Calculated properties

Calculations on Rb2Mg2HF5 in P4/mmm with r²SCAN yield an electron DOS mass mde of 0.99 m0, a CB effective density of states at 300 K of 2.5e+19 per cm³, an energy separation to the next conduction band of 1.42 eV, a valence-band hole effective mass of 2.5 m0, a hole DOS mass mdh of 2.5 m0 and an effective density of states for holes at T = 300 K of 1e+20 per cm³.
Calculations on BaInAl in C2/m with r²SCAN yield an average interband dielectric loss factor ε″ over the 800–2500 nm band of 25.
With r2SCAN shifted to the HSE06 gap, we obtain for Mg₂NbN₃ in C2/m, monoclinic a refractive index n for 589 nm light polarised almost normal to the a–b plane of 2.93, a refractive index along the b axis at 589 nm of 3.19 and a n (λ = 589 nm, E at 6° to a) of 3.21.
With r²SCAN, we obtain for LaPdPtGa in P6̄m2, hexagonal a per-atom electron population of the occupied La(5d) states of 2.0, a DOS-weighted average of E − EF over occupied La 5d states of -2.81 eV, a per-atom electron population of the occupied La(4f) states of 0.2, a DOS-weighted average of E − EF over occupied La 4f states of -2.42 eV, a per-atom electron population of the occupied Pd(4d) states of 9.3 and a DOS-weighted average of E − EF over occupied Pd 4d states of -3.34 eV.